DFT results

r2SCAN on r2SCAN+rVV10 geometries run on hexagonal 2H-WSe2 (P63/mmc) with W sites 2% occupied by Re (3.2×10²⁰ dopants/cm³), 3D bulk layered phase, charge-neutral ordered dopants, undoped r2SCAN+rVV10 cell, mm2 dopant site, no spin-orbit (remark: not checked against measurements; another form is close in energy, and other methods may prefer it) finished: calculated mean position of the majority-spin Re d level in the band gap with respect to the valence band top = 0.84 eV, calculated bottom of the majority-spin Re d level in the gap, above the valence band edge = 0.78 eV, calculated E_top(Re d, majority spin, in gap) − E_VBM = 0.87 eV, filling of the majority-spin Re d level in the gap = 100 %, percentage of the majority-spin Re d level in the gap residing on Re = 31 %